DFT results

formula, symmetry, case, theory, shear modulus [GPa], Young's modulus [GPa]
F6 Rb1 Sn2 Tl1, P1, -, r²SCAN+rVV10, 6, 17
La4Gd2Pb2C, I4/mmm, -, r²SCAN+rVV10, 29, 74
NaBeAlO3, Cc, -, r²SCAN, 77.7, 197
Sb1 Se2 Te1 Tl3, Cm, -, r²SCAN+rVV10, 10, 25
Al2 Hf6 O1, I4/mmm, -, r²SCAN, 44, 118
RbAl2NbO6, P-31m, -, r²SCAN+rVV10, 29, 76
NiMnAl2O6, R3, -, r²SCAN+U, 134.8, 339
Co1 In1 Th1, Pnma, non-spin-polarized, r²SCAN, 28, 78